DFT results

We ran RPBE on the Co_Si substitutional defect at the coincidence-site-lattice interface of Si-terminated CoSi2(111) and Ru(0001) (one antisite atom per 0.86 nm², matched at 7:13 surface cells, rotated by 5.2°, Ru strained by 2% and 2%) (remark: the same calculation in r2SCAN missed its lab check; an idealized interface, with no sites tried inside the Ru; the conductor would break within itself first) and found that its Rice-Wang change in the work of separation per antisite atom (negative if embrittling) (antisite atom on the CoSi2 fracture surface) is -0.65 eV.

We ran HSE06 ΔSCF on a Si atom (bonded to 3 Si at 2.36 to 2.38 Å and 1 Ge at 2.38 Å; 2.6 Å from the defect's centre; 3.2 Å into the Si0.75Ge0.25 from the interface) at interstitial H (charge -1; 3.4 Å into the Si0.75Ge0.25 from the interface) in a stack of SiO2 on Si0.75Ge0.25(001) strained to Si (remark: atoms' shifts narrowly missed their lab check; one small model of the interface; the alloy is an ordered stand-in; the frozen core made Si's shifts 12% too large in test molecules) and found that its core-level Si 2p binding-energy shift (relative to the same atom without the defect) is -0.58 eV.

We ran optB88-vdW//r2SCAN+rVV10 on the reaction AlCl3 → AlCl2* + Cl* at a full inhibitor layer of (dimethylamino)trimethylsilane (bound by SiMe3(NMe2) → SiC5H14N* + ½ H2; 1.9 per nm²), less one molecule per cell, on clean Ru(0001) (1.57 nm² supercell) (remark: not checked against measurements) and found that its reaction energy (from the separated reactants to the adsorbed products) is -2.77 eV.

We ran RPBE//rev-vdW-DF2 on CHNH adsorbed on (10-11)-oriented ε-TaN terminated by nitrogen atoms (remark: the same calculation in rev-vdW-DF2 missed its lab check) and found that its formation energy (against CH4(g), NH3(g) and H2(g)) is 0.29 eV.

We ran HISS on the Cl_O defect in a-Ga-Zn-O (Ga/Zn = 1/5) (n-type limit (E_F at the CBM), ½Cl2 and ½O2 reservoirs, O site with pre-defect bonds to Zn of 1.96, 2.00, 2.02 and 2.03 Å) (remark: a learned potential made the glass; not checked against measurements; one site in one model) and found that its formation energy (charge +1) is 1.70 eV.

When the aqueous cleavage of the Si-N bond of Si(NHSiH3)2F-NHSiH3 (a cluster model of silicon nitride) by F⁻ (3 further explicit waters, etchant at 1 mol/L, associative path) is calculated with B3LYP-D4/C-PCM (remark: this method missed its lab check; ωB97M-V's Si-N barriers are far below those from measured etch rates), the Gibbs energy rise at 25 °C (between the two points that set ωB97M-V's barrier) is 105.4 kJ/mol.

When a short-circuited MIM structure (insulator: wurtzite AlN(0001), electrodes: MoSi2(110)) (8 cation planes thick, tetragonal MoSi2 strained to fit the film, abrupt single-domain model, polarized from bottom to top, with one N moved from the film's outermost layer into the electrode at the bottom interface, one per 75 Å², neutral cell, planes counted from the interface that the polarization points away from) is calculated with r2SCAN+rVV10 (remark: not checked against measurements; an electrode reconstructed), the defect-induced band shift relative to the Fermi level in cation plane 7 is -0.02 eV and the defect-induced band shift relative to the Fermi level in cation plane 8 is 0.01 eV.

When the gas-phase dissociation GeH2Me2 → GeHMe2 + H is calculated with PBE0-D3(BJ)//ωB97X-D3(BJ) (remark: not checked against measurements), the bond dissociation energy at 0 K is 3.48 eV.

We ran harmonic transition-state theory on RPBE//rev-vdW-DF2 on the reaction CH3CH2CH3* → CH3CHCH3* + H* on Al-terminated γ-TiAl(110) and found that its log10 of the backward rate constant in s⁻¹ (300 °C, per site at unit coverages) is 1.7 and its log10 of the reaction probability per collision from the gas (300 °C) is -19.1.

When a freestanding (001)-oriented Hf0.5Zr0.5O2 thin film 2 cation layers thick, cut from the ferroelectric orthorhombic Pca2_1 phase (bulk polarization along c, layer-by-layer Hf/Zr ordering, no adsorbates, face labels follow the as-cut polarization) is calculated with HSE06 on r2SCAN+rVV10 geometries (remark: not checked against measurements; the film left that phase as it relaxed, and what it became depends on the search), the excess energy per surface area (mean of both faces, relative to the crystal) is 1.207 J/m², the energy relative to the bulk monoclinic (P21/c) phase is 1063.0 meV per cation and the vacuum level at the polarization's positive face minus that at its negative face is 0.00 eV.

We ran r²SCAN on interstitial N at the coincidence interface of B20 CoSi(001) with Ti(0001) (area per solute 1.15 nm², surface cell ratio 6:15, relative rotation 0°, residual Ti strain 3.4% / -0.5%) (remark: not checked against measurements; an idealized interface, with no sites tried inside the Ti; the partner has distorted; the host has moments that may be an artifact; the interface was relaxed in a higher electronic state; the conductor would break within itself first) and found that its free-surface segregation energy from an interstitial site in bulk CoSi (negative if bound) (solute on the Ti fracture surface) is -6.36 eV.

We ran HSE on Mg on Si's site in β-Si3N4 in P63/m (in its lowest form at each charge) (remark: the supercell may bias an open shell's anisotropy; not checked against measurements) and found that its change in formation energy at a hydrostatic volume change of -1.5% (charge -1, Fermi level at the valence band top) is 239 meV, its change in formation energy at a hydrostatic volume change of +1.5% (charge -1, Fermi level at the valence band top) is -241 meV, its change in formation energy at -2% biaxial strain in the (001) plane (charge -1, Fermi level at the valence band top) is 472 meV, its change in formation energy at +2% biaxial strain in the (001) plane (charge -1, Fermi level at the valence band top) is -559 meV, its change in formation energy at -1% strain under uniaxial stress along [100] in the most favourable orientation (charge -1, Fermi level at the valence band top) is 16 meV and its change in formation energy at +1% strain under uniaxial stress along [100] in the most favourable orientation (charge -1, Fermi level at the valence band top) is -121 meV.

When the 5-cation-layer free-standing (100) slab of NaCl-type ZnO (Fm-3m) (pristine surface) is calculated with r2SCAN+rVV10 (remark: not checked against measurements), the surface stress along the cell's 3.01 Å edge (positive if tensile) is 4.18 N/m, the surface stress perpendicular to the cell's 3.01 Å edge (positive if tensile) is 4.17 N/m and the magnitude of the shear surface stress along the cell's 3.01 Å edge is 0.00 N/m.

We ran DD-RSH-CAM on the carbon interstitial in YAl3N4 in No. 8 (alloy with ordered site occupancies) and found that its distance from the C atom to its nearest neighbour, N (charge +4) is 1.20 Å, its distance from the C atom to its nearest neighbour, N (charge +2) is 1.33 Å, its distance from the C atom to its nearest neighbour, N (charge +1) is 1.22 Å, its distance from the C atom to its nearest neighbour, N (charge 0) is 1.31 Å, its distance from the C atom to its nearest neighbour, N (charge -1) is 1.39 Å and its distance from the C atom to its nearest neighbour, N (charge -2) is 1.51 Å.

We ran rev-vdW-DF2 on r2SCAN+rVV10 geometries on single Li atom on S-deficient freestanding monolayer 1T-TiS2, with a closest pair of S atoms removed from the top and bottom surfaces (remark: not checked against measurements; the empty opening is metastable; assumes that the spin changes freely) and found that its barrier to pass through the sheet from where it lands is 1.40 eV.

We ran transition-state theory on HSE06-D3(BJ)//r2SCAN+rVV10 on HfCl4 adsorbed on a full inhibitor layer of acetic acid (bound by AcOH + OH* → C2H3O2* + H2O; 3.4 per nm²), less one molecule per cell, on amorphous WO3 with 4.1 OH/nm² (model of the native oxide on W) (1.46 nm² supercell) (remark: not checked against measurements; a structure isn't fully relaxed; one patch of a glass that a learned potential made; with estimated vibrations) and found that its Arrhenius activation energy of molecular desorption (250 °C) is 1.43 eV, its log10 of the rate constant of molecular desorption in s⁻¹ (150 °C) is 0.0, its log10 of the rate constant of molecular desorption in s⁻¹ (250 °C) is 3.3 and its log10 of the rate constant of molecular desorption in s⁻¹ (350 °C) is 5.5.